Calculated properties

We ran r2SCAN+rVV10 on TlMg3In5Te12 in I-4 and found that its volume is 35 Å³/atom. We ran r²SCAN on orthorhombic GaGe2As in Pmn2_1 and found that its shear modulus is 50 GPa and its Young's modulus is 122 GPa.